Computed values

According to r²SCAN, Mg3Rh2Cu3 in Pmmm has a per-atom electron population of the occupied Rh(4d) states of 8.9, a rhodium 4d band centre (filled states only, Fermi level at zero) of -2.30 eV, a per-atom electron population of the occupied Cu(3d) states of 9.8 and a copper 3d band centre (filled states only, Fermi level at zero) of -3.03 eV. At the r²SCAN level, monoclinic Ca2ZnAl3 in No. 8 shows a ΔE_f of -0.34 eV atom⁻¹.